PET-OMat-S+D3(BJ) (machine-learned potential) gives C20H12N4S4 in C2/c, #15 (at 3 GPa) (remark: without LO-TO splitting) a highest Γ-point phonon frequency of 3199 cm^-1.
r2SCAN predicts that RhB in P63/mmc (remark: without LO-TO splitting) has a highest Γ-point phonon frequency of 564 cm^-1.
PET-OMAD-S (machine-learned potential) predicts that Au4Cu3In in I4/mmm (remark: without LO-TO splitting) has a highest Γ-point phonon frequency of 187 cm^-1.
PBEsol gives NiPtAg12 in P-1, #2 (remark: without LO-TO splitting) a highest Γ-point phonon frequency of 194 cm^-1.
PBEsol gives CsK2I3 in P-3m1 (remark: without LO-TO splitting) a highest Γ-point phonon frequency of 123 cm^-1.
BLYP gives Pb2NbIrO6 in Fm-3m, #225 (remark: without LO-TO splitting) a highest Γ-point phonon frequency of 729 cm^-1.
PET-OMAD-S (machine-learned potential) gives Mo6InSi in P4/mmm, #123 (remark: without LO-TO splitting) a highest Γ-point phonon frequency of 298 cm^-1.
PET-OMat-S (machine-learned potential) gives Ir8Ge in I4/mmm, #139 (remark: without LO-TO splitting) a highest Γ-point phonon frequency of 181 cm^-1.
MACE-MPA-0 (machine-learned potential) predicts that CrCo5 in Cmmm, #65 (remark: without LO-TO splitting) has a highest Γ-point phonon frequency of 226 cm^-1.
PBEsol gives ordered LuTe0.5S0.5 in R3m, #160 (remark: without LO-TO splitting) a highest Γ-point phonon frequency of 314 cm^-1.
PET-OMat-S (machine-learned potential) predicts that Hf6CoTe2 in P-62m, #189 (remark: without LO-TO splitting) has a highest Γ-point phonon frequency of 188 cm^-1.
PET-OMAD-S+D3(BJ) (machine-learned potential) gives Zr2Sn2S7Se in P3m1 (remark: without LO-TO splitting) a highest Γ-point phonon frequency of 351 cm^-1.
rVV10 gives TaMnPd6 in P4/mmm, #123 (remark: without LO-TO splitting) a highest Γ-point phonon frequency of 208 cm^-1.
r2SCAN predicts that Ca3Al2In4 in C2/m (remark: without LO-TO splitting) has a highest Γ-point phonon frequency of 280 cm^-1.
SevenNet-l3i5 (machine-learned potential) gives Cr2BiTe6 in P-31m, #162 (remark: doubtful: it relaxed to a cell whose proportions differ from the given one's by over 8%; without LO-TO splitting) a highest Γ-point phonon frequency of 205 cm^-1.
PET-OMat-S (machine-learned potential) predicts that PbHg3S2Se2 in Fmm2, #42 (remark: without LO-TO splitting) has a highest Γ-point phonon frequency of 230 cm^-1.